gaseous LuOCl (name: chlorooxolutetium) was studied in ωB97X-D3(BJ), where its zero-point energy equals 0.083 eV. The Al–B complex (Al<sub>Si</sub>–B<sub>Si</sub>) in 4H-carborundum in P6<sub>3</sub>mc (4H polytype, charge 0, Cs symmetry, local vibrational mode: the 2nd highest of 3, in a phonon gap) was studied in HSE06 at r2SCAN's lattice (remark: its lab check passed, but had no case like this; the structure may be metastable in r2SCAN), where its harmonic wavenumber equals 687 cm-1. Se on O's site in α-quartz SiO2 in P3221 (net spin 2 μB at charge +2 and 1 μB at charge +1, in a metastable form at charge +1) was studied in DD-r2SCAN (remark: the spin is unsure; such values missed their lab check), where its vertical emission energy if radiative (electron capture at charge +2) equals 6.23 eV, its vertical photoionization energy (electron release from charge +1) equals 8.43 eV, its vertical emission energy if radiative (hole capture at charge +1) equals 2.15 eV and its vertical photoionization energy (hole release from charge +2) equals 4.35 eV. Within harmonic transition-state theory on r2SCAN+rVV10//rev-vdW-DF2, the reaction CH3O* + NH3* → CH3OH* + NH2* on N-terminated ε-TaN(10-11) (remark: the same calculation in rev-vdW-DF2 missed its lab check on barriers) is found to have a log10 of the forward rate constant in s⁻¹ (200 °C, per site at unit coverages) of -1.8, a log10 of the forward rate constant in s⁻¹ (300 °C, per site at unit coverages) of 0.6, a log10 of the forward rate constant in s⁻¹ (400 °C, per site at unit coverages) of 2.3 and a log10 of the backward rate constant in s⁻¹ (300 °C, per site at unit coverages) of 5.9. The reaction Si-H + H2O → Si-OH + H2 of one molecule with one Si-H bond in amorphous Si<sub>44</sub>N<sub>62</sub>H<sub>26</sub> (a model of SiN:H at 20 at.% H concentration) (for the bond that gave the lowest TS in the search) was studied in r2SCAN+rVV10 (remark: barely checked against measurements; the glass is a bond-switching model; probably about 0.2 eV too low, to judge by coupled cluster on molecules), where its activation barrier (from the molecule's lowest state beside the bond) equals 0.49 eV. Within a collision-limit estimate on PBE0-D3(BJ), the gas-phase reaction Sc(tBu)Cl2 → ScCl2 + tBu (remark: not checked against measurements) is found to have a log10 of an upper bound on the high-pressure rate constant in s⁻¹ (200 °C) of -7.3, a log10 of an upper bound on the high-pressure rate constant in s⁻¹ (300 °C) of -2.7 and a log10 of an upper bound on the high-pressure rate constant in s⁻¹ (400 °C) of 0.6. Within ωB97X-D3(BJ), gaseous W(NMe2) (name: (dimethylamido)tungsten) is found to have a W-N distance of 1.876 Å. the I2-type stacking fault in the (0001) plane of random substitutional hcp Ru<sub>0.917</sub>Mo<sub>0.083</sub> (no segregation) was studied in PBEsol on r2SCAN geometries (remark: the same calculation in r2SCAN missed its lab check), where its fault energy equals 621 mJ/m². N replacing O (N<sub>O</sub>) in corundum (aluminum(III) oxide) (charge q = 0, spin moment 1 μ<sub>B</sub>, orientationally averaged) was studied in HSE06 (partly with r2SCAN force constants) + T-matrix and Boltzmann transport (remark: the same calculation in r2SCAN missed its lab check; leaves out scattering by the defect's spin or reorientation), where its lattice thermal conductivity at 300 K (1e17 defects/cm³) equals 37.3 W/(m K), its lattice thermal conductivity at 300 K (1e18 defects/cm³) equals 37.3 W/(m K), its lattice thermal conductivity at 300 K (1e19 defects/cm³) equals 37.2 W/(m K), its lattice thermal conductivity at 300 K (1e20 defects/cm³) equals 36.3 W/(m K) and its lattice thermal conductivity at 300 K (1e21 defects/cm³) equals 30.9 W/(m K). A missing Zr atom (v<sub>Zr</sub>) in m-zirconium(IV) oxide (charge -3, spin 1/2, about C1 symmetry, nucleus: Zr with 7 O at 2.04 to 2.29 Å, 2.06 Å from the atom with the most spin) was studied in r2SCAN on HSE06 geometries (remark: this charge is never the stable one; the sign means little, as η is near 1), where its quadrupole coupling eQVzz/h of ⁹¹Zr equals 24.4 MHz. an N DB with two Si back bonds near the Si<sub>3</sub>N<sub>4</sub>/GaN interfaces on the polar faces (5.5 Å into the amorphous Si3N4 from interface 1, the Ga face, (0001), of GaN against Si3N4, total charge 0, reaction: N• + H2 → N-H + H) was studied in hybrid DFT (HSE06) (remark: one path at one site in one model; an end point may not be fully relaxed; not checked against measurements), where its energy of the initial state relative to the neutral dangling bond alone and H2 in the gas equals 1.11 eV and its reaction energy from separated reactants to separated products equals -0.23 eV. substitutional F at the O site in amorphous InGaZnO<sub>4</sub> quenched at 270 K/ps (E<sub>F</sub> at CBM, vs. ½F<sub>2</sub> and ½O<sub>2</sub>, original O-site coordination: 1 Zn (1.93 Å) + 2 In (2.06, 2.13 Å)) was studied in HISS (remark: a learned potential made the glass; not checked against measurements; one site in one model), where its formation energy (charge +1) equals -1.26 eV and its formation energy (charge -1) equals 0.51 eV. the reaction CH3CH(CH3)OH* → CH3C(CH3)OH* + H* on Mo(110) was studied in rev-vdW-DF2 (remark: not checked against measurements), where its reaction energy (each species adsorbed separately) equals -0.20 eV. an unsupported 12-cation-layer Hf<sub>0.5</sub>Zr<sub>0.5</sub>O<sub>2</sub> (210) slab cleaved from the antipolar Pbca phase (Miller indices referred to a 10.0 × 5.2 × 5.1 Å cell, alternating Hf and Zr planes, clean surface) was studied in r2SCAN+rVV10 (remark: this method missed its lab check), where its change from the bulk in the spacing between cation layers 1 and 2 (counted from the face with the higher vacuum level) equals -17.6 %, its change from the bulk in the spacing between cation layers 2 and 3 (counted from the face with the higher vacuum level) equals 8.2 %, its change from the bulk in the spacing between cation layers 3 and 4 (counted from the face with the higher vacuum level) equals -4.6 %, its change from the bulk in the spacing between cation layers 4 and 5 (counted from the face with the higher vacuum level) equals 1.6 %, its change from the bulk in the spacing between cation layers 5 and 6 (counted from the face with the higher vacuum level) equals -1.0 % and its change from the bulk in the spacing between cation layers 6 and 7 (counted from the face with the higher vacuum level) equals 0.6 %. An O atom (neighbours Ga at 1.81 Å (which has 4 O), Zn at 2.03 Å (4 O), In at 2.13 Å (4 O), Zn at 2.37 Å (4 O); 3.45 Å from the defect) at an O vacancy (charge +1; the missing O was bonded to 2 In and 1 Zn; nearest metals In at 2.1 Å, In at 2.3 Å, Zn at 2.3 Å, In at 3.0 Å and In at 3.2 Å) in amorphous In-Ga-Zn oxide (In:Ga:Zn = 2:1:3) was studied in HSE06 on r2SCAN geometries (remark: a learned potential made the glass; this form is never the stable one in HSE06), where its net s spin on the atom (in its PAW sphere) equals 0.006 electrons and its net p spin on the atom (in its PAW sphere) equals 0.045 electrons. Within scalar-relativistic MP2, the Ne–Zr pair (neutral atoms, isolated) (lowest state found, classical two-body scattering using the repulsive portion of V(R), COM collision energy) (remark: not checked against measurements; less sure, as one determinant describes the pair poorly) is found to have a momentum-transfer cross section (at 100 eV) of 3.09 Å², a momentum-transfer cross section (at 300 eV) of 1.77 Å², a momentum-transfer cross section (at 1000 eV) of 0.896 Å² and a momentum-transfer cross section (at 3000 eV) of 0.407 Å². Within r2SCAN on r2SCAN+rVV10 geometries, the reaction Si-O + HCl → Si-Cl + H-O of one molecule with one Si-O bond in organosilicate glass (SiCOH) with one methyl group to three Si (modelled as Si30C10O55H30) (mean over 3 typical bonds) (remark: the same calculation in r2SCAN+rVV10 missed its lab check on reaction energies; the glass is a bond-switching model) is found to have a reaction energy (from the free gas and the empty glass, negative if favourable) of 1.18 eV. Within hybrid DFT (HSE06), interstitial H near the interface of SiO2 on the polar faces of 4H-SiC (model 3) (5.0 Å into the 4H-SiC from interface 1, the Si face, (0001), of 4H-SiC against SiO2, bonded to 1 C + 1 Si at charge +1, bonded to 4 Si at charge -1) (remark: one site in one model; shallow levels aren't counted; its depth differs with its charge) is found to have a stable charge with the Fermi level at the VBM of 4H-SiC of 1 e and a stable charge with the Fermi level at the CBM of 4H-SiC of -1 e. Within ωB97M-V/SMD//B3LYP-D4, the aqueous cleavage of the Ge-H bond of GeH(GeH3)2-H (a cluster model of germanium) by acid hydrolysis with H3O⁺ (3 additional explicit water molecules, 1 M etchant, direct pathway without adduct formation) (remark: this method missed its lab check; ωB97M-V's barriers for Ge and SiGe are far above those from measured etch rates) is found to have a Gibbs energy barrier at 25 °C (largest rise from the reactants or any minimum reached first) of 140.5 kJ/mol, a log10 of the Eyring rate per bond in s⁻¹ (25 °C, 1 mol/L of etchant) of -11.8 and a log10 of the second-order Eyring rate constant per bond in L mol⁻¹ s⁻¹ (25 °C, dilute limit) of -11.8. N on O's site in amorphous In-Zn oxide (In:Zn = 1:3) (at an O site originally bonded to Zn at 1.92 Å, Zn at 2.15 Å, In at 2.17 Å, In at 2.43 Å) was studied in DFT (r2SCAN) (remark: a learned potential made the glass; not checked against measurements, and a related check on crystals missed; one site in one model; includes a lasting rearrangement of the glass), where its transition level above valence band (+1/-1) equals 0.37 eV. Within r2SCAN on r2SCAN+rVV10 geometries, one Ne atom in hydrogenated amorphous silicon carbonitride (SiCN:H) with 39% H (modelled as Si36N22C28H54) (at one cell's bottleneck, in a ring of 12 Si, 5 C and 7 N atoms, centred 1.75 Å from the nearest atom of the undisturbed glass, closest contact Ne to H 2.01 Å) (remark: not checked against measurements; the glass is a bond-switching model) is found to have a barrier to permeation (highest point of the easiest path through the glass, relative to the free gas) of 0.76 eV and a barrier to diffusion (highest point of the easiest path through the glass, relative to the lowest site) of 0.81 eV. Within B3LYP-D4/C-PCM, the aqueous cleavage of the Si-Br bond of Si(SiH3)3-Br (a cluster model of silicon after a halogen's etch) by water (helped by F⁻) (associative pathway, 3 additional explicit waters, etchant concentration 1 mol/L) (remark: this method missed its lab check; rough, as its top isn't a saddle) is found to have a Gibbs energy rise at 25 °C (between the two points that set ωB97M-V's barrier) of 36.6 kJ/mol. tetragonal (P4mm) PbZr<sub>0.5</sub>Ti<sub>0.5</sub>O<sub>3</sub>(001) sandwiched between SrO-terminated SrMoO<sub>3</sub>(001) electrodes under short-circuit conditions (17 cation planes thick, ending in (Zr,Ti)O2, ordered alloy, cubic perovskite SrMoO3 strained to fit the film, abrupt single-domain model, at the interface that the polarization points toward) was studied in r2SCAN+rVV10 (remark: not checked against measurements), where its areal density of contacts from the film's Ti to the electrode's O equals 3.1 per nm², its shortest length of contacts from the film's Ti to the electrode's O equals 1.84 Å, its mean length of contacts from the film's Ti to the electrode's O equals 1.84 Å, its areal density of contacts from the film's Zr to the electrode's O equals 3.1 per nm², its shortest length of contacts from the film's Zr to the electrode's O equals 1.99 Å and its mean length of contacts from the film's Zr to the electrode's O equals 1.99 Å. Within HSE06-D3(BJ)//r2SCAN+rVV10, the etch step (*GeH)(*Si)2SiF + HF(g) → (*GeH)(*Si)SiF2 + *SiH (HF breaking the Si-Si back bond) on H/Si<sub>0.5</sub>Ge<sub>0.5</sub>(100)-(2×1) at a coverage of one H on each dimer atom (attack on the 2.36 Å bond of Si, initial distances to F, Si, Si and Ge of 1.62, 2.35, 2.36 and 2.46 Å respectively, 1.22 nm² slab cell) (remark: its k-points omit Γ, so the gap may be too wide; one random arrangement of the alloy) is found to have a theoretical gap of the thin slab with its surface states (before the step) of 2.00 eV, a highest occupied level of the slab (before the step, relative to vacuum) of -5.46 eV, a lowest unoccupied level of the slab (before the step, relative to vacuum) of -3.45 eV, a theoretical gap of the thin slab with its surface states (at the transition state) of 2.07 eV and a theoretical gap of the thin slab with its surface states (with the products adsorbed) of 2.15 eV. N replacing O (N<sub>O</sub>) in alpha-tellurium(IV) oxide in P4<sub>1</sub>2<sub>1</sub>2 was studied in r2SCAN with HSE06 band edges (remark: such peaks were too low in GaN; this method missed its lab check on levels), where its emission peak if radiative (electron capture at charge 0) equals 1.83 eV. Within DFT (r2SCAN), Ni on Ru's site at the top of the slip by 1/3[-12-10] on (10-10) in Ru in P63/mmc is found to have a Bader charge of Ni (on the site nearest the fault plane) of 0.03 e, a distance from Ni to its nearest atom (on the site nearest the fault plane) of 2.555 Å, a Bader charge of Ni (far from the fault) of 0.01 e, a distance from Ni to its nearest atom (far from the fault) of 2.63 Å and a relaxation volume (far from the fault) of -2.4 Å³. Within DFT-LDA, wurtzite-structure GaN with 8.33% of its cation sites occupied by B (0 GPa, one Ga<sub>44</sub>B<sub>4</sub>N<sub>48</sub> quasirandom supercell, spatially uniform +P to −P switching through P6_3/mmc) (remark: the same calculation in r2SCAN+rVV10 missed its lab check; real films switch at far lower fields) is found to have an intrinsic coercive field from the path's steepest slope (forward) of 38.7 MV/cm and an intrinsic coercive field from the path's steepest slope (backward) of 39.0 MV/cm. aqueous-phase OH⁻ attack cleaving the Si–O linkage of a SiF<sub>3</sub>-OAs(OH)<sub>2</sub> cluster representing arsenic-doped oxide (associative pathway, 3 additional explicit waters, etchant concentration 1 mol/L) was studied in PBE0-D3(BJ)/SMD//B3LYP-D4 (remark: this method missed its lab check; the change with temperature is unreliable), where its log10 of the Eyring rate per bond in s⁻¹ (80 °C, 1 mol/L of etchant) equals 3.7. Within DFT (r2SCAN), Ag replacing Sn (Ag<sub>Sn</sub>) in rutile tin(IV) oxide (lowest formation energy configuration for each q) (remark: the supercell may bias an open shell's anisotropy; not checked against measurements) is found to have a slope of the formation energy with tensile biaxial strain in the (001) plane (charge -1, Fermi level at the valence band top) of -56 meV/% and a slope of the formation energy with tensile strain under uniaxial stress along [100] (charge -1, Fermi level at the valence band top) of -11 meV/%. C replacing Be (C<sub>Be</sub>) in wurtzite beryllium monoxide (direction-averaged, q = +2, n<sub>def</sub> = 1e20 cm⁻³, carrier-phonon scattering not included) was studied in PBEsol (partly with r2SCAN force constants) + T-matrix and Boltzmann transport (remark: the same calculation in r2SCAN missed its lab check on dopants that give free carriers; the defect's scattering is probably a little low), where its lattice thermal conductivity at 200 K equals 347 W/(m K), its lattice thermal conductivity at 400 K equals 142 W/(m K) and its lattice thermal conductivity at 600 K equals 97.3 W/(m K). The reaction Hf(NMe2)4 → HfC8H24N4(H)* (in which the surface's O-H bond parts, with what it took from the surface in brackets; Hf(NMe2)4 = tetrakis(dimethylamido)hafnium) at a full inhibitor layer of methoxytrimethylsilane (bound by SiMe3(OMe) + H* → SiC3H9* + CH4O; 2.5 per nm²) on amorphous HfO<sub>2</sub> with 6.7 OH/nm² (surface cell area 1.19 nm², p = 10 Pa) was studied in transition-state theory on ωB97M-V//r2SCAN+rVV10 (remark: not checked against measurements; a product has no bond to the surface, and might desorb; an unconfirmed saddle; one patch of a glass that a learned potential made; the product can fall back, so it assumes a further step that takes 1 s; with estimated vibrations), where its log10 of the net rate per site in s⁻¹, ignoring competing reactions (150 °C) equals -12.2, its log10 of the net rate per site in s⁻¹, ignoring competing reactions (250 °C) equals -13.9 and its log10 of the net rate per site in s⁻¹, ignoring competing reactions (350 °C) equals -15.0. Within RPBE on r2SCAN+rVV10 geometries, tetragonal (P4mm) PbTiO<sub>3</sub>(001) sandwiched between short-circuited Al(001) electrodes (17 cation planes thick, ending in TiO2, fcc Al strained to fit the film, abrupt single-domain model) (remark: the same calculation in HSE06 missed its lab check; sensitive to the k-mesh; carriers spilled into the film in r2SCAN+rVV10, so barriers and fields reflect a pinned band edge, not the interface) is found to have an electron barrier (interface that the polarization points away from) of -0.08 eV, an electron barrier (interface that the polarization points toward) of -0.25 eV, a hole barrier (interface that the polarization points away from) of 1.80 eV and a hole barrier (interface that the polarization points toward) of 1.97 eV.